Within GGA-PBEsol, the (100) surface of Ba4La2Cu5TaO14 [P4/mbm] is found to have a surface formation energy of 1.09 J m⁻².

Within r²SCAN+rVV10, the (113) surface of Li3InSe2Cl2 [P-4m2] is found to have a surface formation energy of 0.46 J m⁻².

Within r²SCAN+rVV10, Al4BiSb3 [I-42m] is found to have an enthalpy of formation of -0.17 eV/atom.

the titanium dichloride (0001) surface [P63/mmc] was studied in r²SCAN+D4, where its valence band maximum below the vacuum level equals 4.48 eV.